formula; space group; functional; density of states within about 0.2 eV of the Fermi level [states/eV per atom]
Rh4Pd5; I4/mmm; r2SCAN; 1.909